When LuBi12Sc11O48 in C2 is calculated with r2SCANh, the formation energy is -2.13 eV per atom.